BEEF-vdW predicts that Ru₂USi₂ (I4/mmm) (remark: the same as without the splitting, since it is a metal in BEEF-vdW) has a frequency of the highest optical mode at Γ with LO–TO splitting of 423 cm-1. r2SCAN+U gives rutile-type MnF$_2$ (remark: with HSE06's ε∞) a frequency of the highest optical mode at Γ with LO–TO splitting of 495 cm-1. DFT-r2SCAN gives xenotime YPO4 (I41/amd) a frequency of the highest optical mode at Γ with LO–TO splitting of 1184 cm-1. r2SCAN+D4 gives α-KYbW$_2$O$_8$ (remark: with HSE06's ε∞) a frequency of the highest optical mode at Γ with LO–TO splitting of 951 cm-1. BLYP predicts that Ta$_4$AlC$_3$ (#194) (remark: the same as without the splitting, since it is a metal in BLYP) has a frequency of the highest optical mode at Γ with LO–TO splitting of 668 cm-1. As measured, C (Fd-3m) has a zone-centre LO phonon of 1335 cm⁻¹ (diamond). rev-vdW-DF2 predicts that C (#227) (remark: the same as without the splitting, since it has no polar mode) has a frequency of the highest optical mode at Γ with LO–TO splitting of 1296 cm-1. PBE+D3 gives CdCl$_2$ (#166) a frequency of the highest optical mode at Γ with LO–TO splitting of 228 cm-1. HSEsol gives ferroelectric NaNO$_2$ a frequency of the highest optical mode at Γ with LO–TO splitting of 1501 cm-1. DFT-PBE predicts that YbPO$_4$ (#141) (remark: the same as without the splitting, since it is a metal in PBE) has a frequency of the highest optical mode at Γ with LO–TO splitting of 1002 cm-1. revPBE+D3 gives Ti$_2$AlC MAX phase (remark: the same as without the splitting, since it is a metal in revPBE+D3) a frequency of the highest optical mode at Γ with LO–TO splitting of 675 cm-1. As measured, RbBr (Fm-3m) has a zone-centre LO phonon of 127 cm⁻¹ (infrared reflectivity oscillator fit). r2SCAN+rVV10 gives rock-salt RbBr a frequency of the highest optical mode at Γ with LO–TO splitting of 130 cm-1 and a zone-center LO phonon frequency of 130 cm-1. revPBE predicts that rutile SnO$_2$ (#136) has a frequency of the highest optical mode at Γ with LO–TO splitting of 692 cm-1. PBEsol, harmonic, on the crystal relaxed again in that predicts that Ba$_3$V$_2$O$_8$ (#166) has a frequency of the highest optical mode at Γ with LO–TO splitting of 922 cm-1. DFT-PBEsol gives hexagonal MgB$_2$ (remark: the same as without the splitting, since it is a metal in PBEsol) a frequency of the highest optical mode at Γ with LO–TO splitting of 692 cm-1. Measurements on CsI (Pm-3m) find a zone-centre LO phonon of 85 cm⁻¹ (CsCl type, infrared reflectivity oscillator fit). B3LYP predicts that CsCl-type CsI (Pm-3m) has a frequency of the highest optical mode at Γ with LO–TO splitting of 75.8 cm-1 and a zone-center LO phonon frequency of 75.8 cm-1. B3LYP predicts that 1T-ZrS$_2$ (remark: it relaxed far from the starting structure) has a frequency of the highest optical mode at Γ with LO–TO splitting of 342 cm-1. DFT-r2SCAN predicts that chalcopyrite CuInS2 (I-42d) has a frequency of the highest optical mode at Γ with LO–TO splitting of 339 cm-1. DFT (LDA) gives trippkeite CuAs$_2$O$_4$ a frequency of the highest optical mode at Γ with LO–TO splitting of 767 cm-1. DFT (LDA) gives LiV$_3$O$_8$ (#11) a frequency of the highest optical mode at Γ with LO–TO splitting of 1055 cm-1. OFR2 gives hexagonal CuS (remark: the same as without the splitting, since it is a metal in OFR2) a frequency of the highest optical mode at Γ with LO–TO splitting of 435 cm-1. DFT (LDA) gives hcp Mg (P63/mmc) (remark: the same as without the splitting, since it has no polar mode) a frequency of the highest optical mode at Γ with LO–TO splitting of 258 cm-1. optB86b-vdW gives rutile-type RuO$_2$ (remark: the same as without the splitting, since it is a metal in optB86b-vdW) a frequency of the highest optical mode at Γ with LO–TO splitting of 704 cm-1. BLYP predicts that 3R-LaCuO$_2$ has a frequency of the highest optical mode at Γ with LO–TO splitting of 647 cm-1. r2SCAN, harmonic gives tetragonal TbPO$_4$ a frequency of the highest optical mode at Γ with LO–TO splitting of 1183 cm-1. r2SCAN+D3 gives cubic SrTiO$_3$ a frequency of the highest optical mode at Γ with LO–TO splitting of 785 cm-1. PBE0 gives β-MnS (F-43m) a frequency of the highest optical mode at Γ with LO–TO splitting of 346 cm-1 and a zone-center LO phonon frequency of 346 cm-1. When ZrO2 (Fm-3m) is measured, the zone-centre LO phonon is 680 cm⁻¹ (fluorite). DFT-PBEsol predicts that cubic ZrO2 (Fm-3m) has a frequency of the highest optical mode at Γ with LO–TO splitting of 649 cm-1 and a zone-center LO phonon frequency of 649 cm-1. revPBE+D3 predicts that Cs2SO4 (Pnma) has a frequency of the highest optical mode at Γ with LO–TO splitting of 1099 cm-1. In the lab, MnO (Fm-3m) shows a zone-centre LO phonon of 570 cm⁻¹ (reflectance). B3LYP predicts that B1 MnO has a frequency of the highest optical mode at Γ with LO–TO splitting of 525 cm-1 and a zone-center LO phonon frequency of 525 cm-1. r2SCAN, harmonic predicts that scheelite-type BaMoO$_4$ (#88) has a frequency of the highest optical mode at Γ with LO–TO splitting of 912 cm-1. When NiO (Fm-3m) is measured, the zone-centre LO phonon is 577 cm⁻¹ (298 K, neutron scattering). revPBE+D3 predicts that rock-salt NiO (remark: D3 may have made this false) has a frequency of the highest optical mode at Γ with LO–TO splitting of 441 cm-1 and a zone-center LO phonon frequency of 441 cm-1. Experiment gives EuTe (phase not stated) a zone-centre LO phonon of 145 cm⁻¹ (1.8 K, resonant Raman scattering). HSE06+D3 gives rock-salt EuTe (Fm-3m) a frequency of the highest optical mode at Γ with LO–TO splitting of 150 cm-1 and a zone-center LO phonon frequency of 150 cm-1.